crystal; symmetry; theory; result
Cs2LiAlCl6; P-3m1; r²SCAN+rVV10; "density ρ 3.26 g/cm^3; decomposition energy (negative if stable) -17 meV atom⁻¹; atomization energy per atom 3.66 eV/atom"
La2SnO; Cmcm; HSE06 hybrid DFT; "density ρ 6.23 g/cm^3; decomposition energy (negative if stable) 26 meV atom⁻¹"
RbLiBeTe2; I-4m2; r²SCAN+rVV10; "density ρ 4.39 g/cm^3; decomposition energy (negative if stable) 26 meV atom⁻¹; atomization energy per atom 3.18 eV/atom"
Y7Ni2Te2; Imm2; r2SCAN meta-GGA; "density ρ 5.62 g/cm^3; decomposition energy (negative if stable) -1 meV atom⁻¹; atomization energy per atom 4.62 eV/atom; density of states at the Fermi energy 0.67 per eV per atom"